First-principles data

PBE0-D3(BJ)//ωB97X-D3(BJ) predicts that the gas-phase dissociative ionization e⁻ + SiCpH2 → SiH2⁺ + Cp + 2 e⁻ (remark: not checked against measurements) has a thermochemical threshold energy at 0 K of 11.15 eV.